First-principles data

1. the aqueous cleavage of the Ge-Si bond of GeH2(SiH3)-SiH3 (a cluster model of SiGe) by water, 2 further explicit waters, in pure water, direct path with no adduct: ωB97M-V/C-PCM//B3LYP-D4 (remark: this method missed its lab check; ωB97M-V's barriers for Ge and SiGe are far above those from measured etch rates) Gibbs energy of activation at 25 °C taken as the largest increase from the reactants or any preceding minimum 216.2 kJ mol⁻¹, common logarithm of the transition-state theory (TST) rate per bond per second in pure water at 25 °C -25.1
2. aqueous reaction of the HF2⁻ ion with ZrF3–OSi(OH)3 (a molecular model of zirconium silicate) to cleave the Zr–O linkage, pathway with the entering group first bound to the metal, at 1 M etchant with 3 more explicit waters: ωB97M-V/C-PCM//B3LYP-D4 (remark: this method missed its lab check; the metal has fewer neighbors than in many solids, so may react far more easily than its film; the metal may hold too few waters; ωB97M-V's barriers on metals are below measured ones; forms with a further bridge, which can be much lower, were left out) Gibbs energy of activation at 25 °C taken as the largest increase from the reactants or any preceding minimum 38.3 kJ mol⁻¹, per-bond log10 TST rate (rate in s⁻¹) for 1 M etchant at T = 25 °C 6.1
3. splitting of Si(OH)3–CH3 (a cluster mimicking low-k organosilica) at the Si–C bond by HF2⁻ under aqueous conditions, 2 extra explicit H2O, [etchant] = 1 M, associative pathway: ωB97M-V/C-PCM//B3LYP-D4 (remark: this method missed its lab check) Gibbs energy of activation at 25 °C taken as the largest increase from the reactants or any preceding minimum 154.9 kJ mol⁻¹, per-bond log10 TST rate (rate in s⁻¹) for 1 M etchant at T = 25 °C -14.3
4. aqueous cleavage of the Si-O bond of Si(OH)2-O in the ring Si(OH)2O(SiH2O)3 (a cluster model of SiO2) by HF with HCl, explicit solvation by 3 extra waters, 1 molar etchant in preassociated form, associative channel: r2SCAN-D4/SMD//B3LYP-D4 (remark: this method missed its lab check) Gibbs energy of activation at 25 °C taken as the largest increase from the reactants or any preceding minimum 52.5 kJ mol⁻¹, log10(k_Eyring/s⁻¹) per bond at 25 °C with 1 mol/L pre-associated etchant 3.6
5. the aqueous cleavage of the Si-N bond of Si(CH3)2(NH2)-NHSiH3 (a cluster model of SiCN) by F⁻ with NH4⁺, 3 further explicit waters, etchant at 1 mol/L, its parts already together, associative path: LC-ωPBE-D3(BJ)/SMD//B3LYP-D4 (remark: this method missed its lab check; ωB97M-V's Si-N barriers are far below those from measured etch rates) Gibbs energy of activation at 25 °C taken as the largest increase from the reactants or any preceding minimum 67.8 kJ mol⁻¹, log10(k_Eyring/s⁻¹) per bond at 25 °C with 1 mol/L pre-associated etchant 0.9
6. splitting of the silicon model compound Si(OH)3-SiF3 at the Si-Si bond by the OH⁻ anion in water, associative alternative to the lowest reaction path identified, at 1 M etchant with 3 more explicit waters: r2SCAN-D4/SMD//B3LYP-D4 (remark: this method missed its lab check) Gibbs energy of activation at 25 °C taken as the largest increase from the reactants or any preceding minimum 61.7 kJ mol⁻¹
7. hydrolysis of the Si-O bond of a Si(CH2CH2CF3)(CH3)2-OSiH3 model cluster (silylated oxide or low-k film) under acidic attack by H3O⁺ in aqueous solution, 3 added explicit waters, c(etchant) = 1 mol/L, direct no-adduct path instead of the lowest path located: ωB97M-V/SMD//B3LYP-D4 (remark: this method missed its lab check; probably too high, as the hydronium must stay beside the bond) Gibbs energy of activation at 25 °C taken as the largest increase from the reactants or any preceding minimum 106.8 kJ mol⁻¹
8. OH⁻-induced splitting of Zn(OH)(H2O)2-TeH (ZnTe model cluster) at its Zn–Te bond under aqueous conditions, hydrolysis reaction, 3 additional explicit waters, etchant concentration 1 mol/L: PBE0-D3(BJ)/SMD//B3LYP-D4 (remark: this method missed its lab check; the metal has fewer neighbors than in many solids, so may react far more easily than its film; the metal may hold too few waters; ωB97M-V's barriers on metals are below measured ones) Gibbs energy of activation at 25 °C taken as the largest increase from the reactants or any preceding minimum 44.4 kJ mol⁻¹, per-bond log10 TST rate (rate in s⁻¹) for 1 M etchant at T = 25 °C 5.0
9. Sn-O hydrolysis step in acidic wet etching of SnO2 (modeled by the SnF3-OSn(OH)3 cluster) with aqueous H3O⁺, hydrolysis reaction, 3 additional explicit waters, etchant concentration 1 mol/L: ωB97M-V/SMD//B3LYP-D4 (remark: this method missed its lab check; the metal has fewer neighbors than in many solids, so may react far more easily than its film; the metal may hold too few waters; ωB97M-V's barriers on metals are below measured ones; forms with a further bridge, which can be much lower, were left out) Gibbs energy of activation at 25 °C taken as the largest increase from the reactants or any preceding minimum 65.5 kJ mol⁻¹, per-bond log10 TST rate (rate in s⁻¹) for 1 M etchant at T = 25 °C 1.3
10. NH3-assisted hydrolysis of the Ge–H bond in GeH3-H in aqueous solution, 1 M etchant, +3 explicit H2O, direct reaction, no adduct formed: PBE0-D3(BJ)/SMD//B3LYP-D4 (remark: this method missed its lab check; ωB97M-V's barriers for Ge and SiGe are far above those from measured etch rates) Gibbs energy of activation at 25 °C taken as the largest increase from the reactants or any preceding minimum 137.3 kJ mol⁻¹, per-bond log10 TST rate (rate in s⁻¹) for 1 M etchant at T = 25 °C -11.3
11. Si–C bond scission by water in the low-k SiOCH cluster model SiF3–CH3 under aqueous conditions, pure water, 6 explicit water molecules added, via the associative pathway: ωB97M-V/C-PCM//B3LYP-D4 (remark: this method missed its lab check) Gibbs energy of activation at 25 °C taken as the largest increase from the reactants or any preceding minimum 149.3 kJ mol⁻¹, common logarithm of the transition-state theory (TST) rate per bond per second in pure water at 25 °C -13.4
12. aqueous cleavage of the Si-C bond of SiF3-C6H5 (a cluster model of a low-k film, as made or after a plasma) by HF, 3 extra explicit H2O, [etchant] = 1 M, associative pathway: ωB97M-V/SMD//B3LYP-D4 (remark: this method missed its lab check) Gibbs energy of activation at 25 °C taken as the largest increase from the reactants or any preceding minimum 111.1 kJ mol⁻¹, per-bond log10 TST rate (rate in s⁻¹) for 1 M etchant at T = 25 °C -6.7, log_10 of the per-bond second-order Eyring rate constant (M⁻¹ s⁻¹) at 25 °C in the dilute limit -6.7
13. the aqueous cleavage of the Y-O bond of Y(OH)2(H2O)-OY(OH)2(H2O) (a cluster model of Y2O3) by H2O2 (keeping its O-O bond), 3 further explicit waters, etchant at 1 mol/L, a path on which the metal first binds the new group: PBE0-D3(BJ)/SMD//B3LYP-D4 (remark: this method missed its lab check; the metal has fewer neighbors than in many solids, so may react far more easily than its film; the metal may hold too few waters; ωB97M-V's barriers on metals are below measured ones; forms with a further bridge, which can be much lower, were left out) activation free energy at 25 °C (largest rise from the reactants or any earlier minimum, on or off the pathway) 39.6 kJ mol⁻¹, per-bond log10 TST rate (rate in s⁻¹) for 1 M etchant at T = 25 °C 5.9
14. Ge–Ge scission by F⁻ in aqueous media (germanium modeled as the Ge(GeH3)(OH)F–GeH3 cluster), 3 extra explicit H2O, [etchant] = 1 M, associative pathway: LC-ωPBE-D3(BJ)/SMD//B3LYP-D4 (remark: this method missed its lab check; ωB97M-V's barriers for Ge and SiGe are far above those from measured etch rates) Gibbs energy of activation at 25 °C taken as the largest increase from the reactants or any preceding minimum 149.3 kJ mol⁻¹, per-bond log10 TST rate (rate in s⁻¹) for 1 M etchant at T = 25 °C -13.4
15. OH⁻-induced splitting of In(OH)2(H2O)-AsH2 (InAs model cluster) at its In–As bond under aqueous conditions, 6 extra explicit water molecules, etchant 1 M, non-lowest alternative pathway, hydrolysis route: PBE0-D3(BJ)/SMD//B3LYP-D4 (remark: this method missed its lab check; the vibrations don't confirm a saddle; the metal has fewer neighbors than in many solids, so may react far more easily than its film; the metal may hold too few waters; ωB97M-V's barriers on metals are below measured ones) Gibbs energy of activation at 25 °C taken as the largest increase from the reactants or any preceding minimum 120.9 kJ mol⁻¹
16. aqueous cleavage of the Si-C bond of Si(OH)F2-CH2SiH3 (a cluster model of SiC or SiCO) by OH⁻ with N(CH3)4⁺, explicit solvation by 3 extra waters, 1 molar etchant in preassociated form, associative channel: LC-ωPBE-D3(BJ)/SMD//B3LYP-D4 (remark: this method missed its lab check) Gibbs energy of activation at 25 °C taken as the largest increase from the reactants or any preceding minimum 134.2 kJ mol⁻¹, log10(k_Eyring/s⁻¹) per bond at 25 °C with 1 mol/L pre-associated etchant -10.7